When the (111) surface of PdZn3 (Pm-3m) (6.6 Å film) is calculated with LDA (remark: doubtful), the density of states within about 0.2 eV of the Fermi level is 0.414 states/eV per atom.